{"compound": "3C-SiC", "space_group": "F-43m", "system": "N on C's site next to a vacancy of Si, 3C polytype, charge -1, spin 1, about C3v symmetry, nucleus: Si with 4 C at 1.88 to 1.89 Å, 4.66 Å from the atom with the most spin, mean of 6 alike", "method": "HSE", "remark": "the isotropic part lacks core polarization", "Fermi-contact hyperfine coupling a for silicon-29 [MHz]": -1.59, "anisotropic part b of the silicon-29 hyperfine interaction (where A∥ = a + 2b) [MHz]": -0.43}
{"compound": "one adsorbed Ir atom at a B-type step (triangular microfacet) of Ir(111) with an alternating Ir–Ta step edge", "method": "transition-state theory on r²SCAN+rVV10", "remark": "this method missed its lab check on barriers; the program warned about an electronic state; the added element's arrangement is assumed; the prefactor is assumed, and may be tenfold off", "Γex per path for step descent at 25 °C [s⁻¹]": 110000}
{"compound": "a Ga vacancy near the interface of pseudomorphic In0.5Ga0.5As on InP(001)", "system": "5.2 Å into the In0.5Ga0.5As from interface 1, at a site bonded to 4 As", "method": "HSE", "remark": "one site in one model; the defect moves or rebonds away from this site; a broken-symmetry spin state; this method missed its lab check", "effective U for charge state -1 [eV]": -0.31}
{"compound": "amorphous mixed oxide of indium, gallium and zinc in the atomic proportions 10:1:1", "system": "O atom (bonded to 2 In and 1 Ga; 3.85 Å from the defect) at an O vacancy (charge 0; the missing O was bonded to 4 In; nearest metals In at 1.8 Å, In at 2.0 Å, In at 2.4 Å, In at 2.7 Å and In at 3.9 Å)", "method": "r²SCAN", "remark": "such values missed their lab check; a learned potential made the glass", "¹⁷O C_Q [MHz]": 5.55, "asymmetry parameter η of the electric field gradient tensor": 0.21}
{"compound": "isolated Re adatom on Cl-covered Si(111) (Cl bound 1:1 to the top-layer Si atoms)", "method": "GGA-PBEsol", "remark": "the same calculation in r2SCAN+rVV10 missed its lab check on barriers; it has partly or wholly broken a bond of the surface", "lowest hopping diffusion barrier [eV]": 1.306}
{"compound": "ZrB2", "space_group": "P6/mmm", "system": "interstitial Pd", "method": "r²SCAN", "remark": "not checked against measurements; may not be converged with the cell's size; it pushes an atom of B off its site", "dissolution energy of Pd, referenced to bulk Pd [eV]": 7.55}
{"compound": "Ir in place of one Co atom 4.0 Å below the ferromagnetic Co(0001) surface", "method": "RPBE on rescaled rev-vdW-DF2 geometries", "remark": "the same calculation in rev-vdW-DF2 missed its lab check on pure metals", "Ir-on-Co substitutional formation energy E_form with chemical potentials from the elemental solids (Co ferromagnetic) [eV]": 0.07}
{"compound": "single-layer CdCl2 stacked on single-layer GaSe in the parallel AbbA BcA arrangement", "system": "site letters run upward, cations lowercase and anions uppercase, layers constrained to equal in-plane lattice constants", "method": "r²SCAN+rVV10", "remark": "not checked against measurements", "interlayer distance between facing atomic planes [Å]": 3.180, "dipole potential step (upper vacuum relative to lower vacuum) [mV]": 58.2, "interlayer C-mode frequency (rigid-layer approximation) [1/cm]": 14.1, "LB mode frequency (rigid-layer approximation) [1/cm]": 28.1, "interlayer charge transfer (electrons moved from the lower to the upper layer) [×10¹² cm⁻²]": -1.23}
{"compound": "diffusion of the pair of substitutional S and a vacancy on Ru sites along the coincidence interface of RuAl(110) with Ti(0001)", "system": "10:18 lattice match, 5.3° rotation, strains of -2.2% and -4.2% in Ti", "method": "r²SCAN", "remark": "this method missed its lab check; an idealized interface; metastable, as the host can rebuild around the defect; a path might leave an antisite behind", "energy barrier to migration along [001] [eV]": 3.53, "energy barrier to migration along [1-10] [eV]": 3.53}
{"compound": "C2H6 on an isolated monolayer of WS2", "system": "0.72 intact molecules per nm²", "method": "HSE06-D3//r²SCAN+rVV10", "remark": "not checked against measurements", "adsorption energy (negative if bound) [eV]": -0.29}
{"compound": "N-Si2 dangling bond near the polar Al0.25Ga0.75N/Si3N4 interfaces", "system": "2.6 Å inside the a-Si3N4 layer, measured from interface 2 with the N-face (000-1) of Al0.25Ga0.75N", "method": "TASK", "remark": "one site in one model; the same calculation in HSE06 missed its lab check", "Et − Ev (+1/0), Al0.25Ga0.75N [eV]": 1.39, "Et − Ev (0/-1), Al0.25Ga0.75N [eV]": 1.92}
{"compound": "amorphous Ga-Zn oxide (Ga:Zn = 2:1)", "system": "O atom (bonded to 2 Ga and 1 Zn; 3.62 Å from the defect) at an O vacancy (charge 0; the missing O was bonded to 2 Ga and 1 Zn; nearest metals Ga at 1.5 Å, Ga at 1.6 Å, Zn at 2.4 Å, Zn at 3.1 Å and Ga at 3.2 Å)", "method": "r²SCAN", "remark": "such values missed their lab check; a learned potential made the glass", "¹⁷O C_Q [MHz]": 5.82, "asymmetry parameter η of the electric field gradient tensor": 0.83}
{"compound": "amorphous mixed oxide of indium, gallium and zinc in the atomic proportions 1:3:6", "system": "O atom (neighbours Ga at 1.80 Å (which has 4 O), Zn at 1.91 Å (4 O), Zn at 1.92 Å (4 O)), quenched sample no. 6, free of defects, convolved with a 1 eV broadening function, energies calibrated on the observed peak of ZnO", "method": "r²SCAN with half a core hole", "remark": "such values missed their lab check; a learned potential made the glass", "O K-edge XANES onset energy at σ = 0.25 Mb [eV]": 532.36, "O K-edge XAS centroid (528–548 eV) [eV]": 539.06, "X-ray absorption peak energy Ep (O K edge, 1st of 4 peaks) [eV]": 534.7, "E_peak (O K-edge XAS, 2nd of 4 peaks) [eV]": 536.7, "O K-edge absorption peak energy (3rd of 4 peaks) [eV]": 539.7, "O K-edge XANES peak energy (peak 4 of 4) [eV]": 547.0}
{"compound": "amorphous GaZnO_x (Ga/Zn = 1/5)", "system": "O atom (bonded to 4 Zn; 3.75 Å from the defect) at interstitial H (charge -1; as a hydroxyl; nearest metals Ga at 2.4 Å, Zn at 2.4 Å, Zn at 2.8 Å, Zn at 3.0 Å and Zn at 3.1 Å)", "method": "r²SCAN", "remark": "not checked against measurements; a learned potential made the glass; metals trap two of the electrons, and in HSE06 such forms are almost never as stable as charge +1; includes a lasting rearrangement of the glass; without the cell's charged background, about 0.2 eV higher per unit of positive charge; with the core hole its sign may differ", "initial-state O 1s binding energy relative to the average for oxygen in the defect-free film [eV]": 0.23, "initial-state O 1s core-level binding energy shift relative to the same atom in the defect-free structure [eV]": 0.05}
{"compound": "reaction Ru(acac)2* → Ru(acac)* + acac* on Al-terminated RuAl(100) precovered with 7.4 Al per nm²", "system": "1.61 nm² cell, acac: acetylacetonate", "method": "RPBE//rev-vdW-DF2", "Ea from the adsorbed reactant [eV]": 0.14}
{"compound": "interstitial O near the interface of amorphous HfO2 on amorphous InGaZn4O7", "system": "0.1 Å into the amorphous HfO2 from interface 2, bonded to 1 O at charge +2, bonded to 2 Hf + 1 In at charge -2", "method": "TASK", "remark": "one site in one model; the defect moves or rebonds away from this site; not converged with the cell's size; its depth differs with its charge; the same calculation in HSE06 missed its lab check", "effective U for charge state -1 [eV]": -1.30}